## Nb4C2N (I4/mmm), (100) surface
the study of adsorption in HSE06 (starting from r2SCAN's structures) results
HSE06 adsorption energy of N: -2.79 eV

## MgMo9Zn7Al18Ge(100) slab (P1, no. 1)
the study of adsorption in HSE06 (starting from r2SCAN's structures) results
HSE06 adsorption energy of N: -1.36 eV